DFT results

We ran r²SCAN+rVV10 on a perovskite cell of 4 SrTiO3 units with 1 of its titanium atoms replaced by zirconium (film orientation: (001), biaxial strain: +2%, SG: P1, axes: pseudocubic, a ≤ b) (remark: this method missed its lab check; for one orientation of the dopants; the cell is polar, so this may be a frozen ferroelectric's response; r2SCAN+rVV10 missed a lab check of how strain shifts anatase's soft mode; omits the quantum motion that keeps real SrTiO3 non-polar) and found that its fractional soft-mode contribution to ε_ion along a is 0.13. When a triangular cluster of 6 Ir adatoms on the (111) surface of cubic Ir [Fm-3m, #225] (unreconstructed, monolayer-high, unfaulted stacking, 6×6 supercell, B-type step edges (triangular microfacets)) is calculated with DFT (PBEsol), the relaxation-induced stabilization energy is 1.35 eV, the average bond distance d_avg within the island is 2.574 Å and the average elevation Δz above the pristine terrace is 2.10 Å.